| Crystal | System | Theory | Result |
|---|---|---|---|
| the gas-phase reaction AlMe2(OSiH3) → AlMe2 + OSiH3 | - | PBE0-D3(BJ) | Al-O distance to the leaving ligand in the reactant 1.695 Å; total Wiberg-Mayer bond order to the leaving ligand 0.77; relaxed force constant of the bond that breaks 394 N/m; Bader charge on the leaving ligand in the reactant -0.87 e; electronic dissociation energy to unrelaxed fragments 566 kJ/mol |
| gas-phase reaction AlMe2Cl(OMe2) → AlMe2Cl + Me2O | - | PBE0-D3(BJ) | Al-O distance to the leaving ligand in the reactant 1.978 Å; total Wiberg-Mayer bond order to the leaving ligand 0.34; relaxed force constant of the bond that breaks 100 N/m; Bader charge on the leaving ligand in the reactant 0.00 e; electronic dissociation energy to unrelaxed fragments 131 kJ/mol |
| gas-phase reaction Al(NMe2)(OH)2 → Al(NMe2)(OH) + OH | - | PBE0-D3(BJ) | Al-O distance to the leaving ligand in the reactant 1.695 Å; total Wiberg-Mayer bond order to the leaving ligand 0.79; relaxed force constant of the bond that breaks 395 N/m; Bader charge on the leaving ligand in the reactant -0.85 e; electronic dissociation energy to unrelaxed fragments 524 kJ/mol |
| gas-phase reaction AlMe2(hfac) → AlMe2 + hfac | hfac: hexafluoroacetylacetonato | PBE0-D3(BJ) | Al-O distance to the leaving ligand in the reactant 1.876 Å; total Wiberg-Mayer bond order to the leaving ligand 0.90; Bader charge on the leaving ligand in the reactant -0.90 e; electronic dissociation energy to unrelaxed fragments 618 kJ/mol |
| gas-phase reaction AlMe3(OH2) → AlMe3 + H2O | - | PBE0-D3(BJ) | Al-O distance to the leaving ligand in the reactant 2.061 Å; total Wiberg-Mayer bond order to the leaving ligand 0.31; relaxed force constant of the bond that breaks 69 N/m; Bader charge on the leaving ligand in the reactant 0.00 e; electronic dissociation energy to unrelaxed fragments 84 kJ/mol |
| gas-phase reaction AlCl(OiPr)2 → AlCl(OiPr) + OiPr | - | PBE0-D3(BJ) | Al-O distance to the leaving ligand in the reactant 1.674 Å; total Wiberg-Mayer bond order to the leaving ligand 0.80; relaxed force constant of the bond that breaks 416 N/m; Bader charge on the leaving ligand in the reactant -0.83 e; electronic dissociation energy to unrelaxed fragments 472 kJ/mol |
| gas-phase reaction AlH2(OSiMe3) → AlH2 + OSiMe3 | - | PBE0-D3(BJ) | Al-O distance to the leaving ligand in the reactant 1.676 Å; total Wiberg-Mayer bond order to the leaving ligand 0.82; relaxed force constant of the bond that breaks 439 N/m; Bader charge on the leaving ligand in the reactant -0.85 e; electronic dissociation energy to unrelaxed fragments 554 kJ/mol |
| gas-phase reaction Al(OSiMe3)3 → Al(OSiMe3)2 + OSiMe3 | - | PBE0-D3(BJ) | Al-O distance to the leaving ligand in the reactant 1.676 Å; total Wiberg-Mayer bond order to the leaving ligand 0.79; relaxed force constant of the bond that breaks 443 N/m; Bader charge on the leaving ligand in the reactant -0.84 e; electronic dissociation energy to unrelaxed fragments 553 kJ/mol |
| the gas-phase reaction AlCl2(OAc) → AlCl2 + OAc | - | PBE0-D3(BJ) | Al-O distance to the leaving ligand in the reactant 1.872 Å; total Wiberg-Mayer bond order to the leaving ligand 0.80; Bader charge on the leaving ligand in the reactant -0.84 e; electronic dissociation energy to unrelaxed fragments 566 kJ/mol |
| gas-phase reaction AlMe2(OAc) → AlMe2 + OAc | - | PBE0-D3(BJ) | Al-O distance to the leaving ligand in the reactant 1.917 Å; total Wiberg-Mayer bond order to the leaving ligand 0.79; Bader charge on the leaving ligand in the reactant -0.88 e; electronic dissociation energy to unrelaxed fragments 581 kJ/mol |
| gas-phase reaction AlBr3(OMe2) → AlBr3 + Me2O | - | PBE0-D3(BJ) | Al-O distance to the leaving ligand in the reactant 1.920 Å; total Wiberg-Mayer bond order to the leaving ligand 0.36; relaxed force constant of the bond that breaks 134 N/m; Bader charge on the leaving ligand in the reactant -0.01 e; electronic dissociation energy to unrelaxed fragments 172 kJ/mol |